hexagonal AlCHfTa (P-6m2, #187) by r²SCAN+rVV10 -> shear elastic modulus 127 GPa, elastic modulus (E) 309 GPa